DFT results

| formula | space group | system | functional | remark | substitution energy [eV] |
|---|---|---|---|---|---|
| Ta2W2S7Te | P3m1 | Bi substituting for S (site 5 of 7), 1 in 21 | DFT (LDA) | doubtful: it includes the strain energy of another functional's geometry | 2.01 |